Mg$_{3}$NiO$_{4}$ (Pm$\bar{3}$m), temperature: 300; Boltzmann equation in r2SCAN+U; mean phonon Γ/ω at 300 K (r2SCAN+U BTE) 0.86 %; relative contribution of phonon coherences to the lattice thermal conductivity at 300 K (BTE, r2SCAN+U) 1.60 %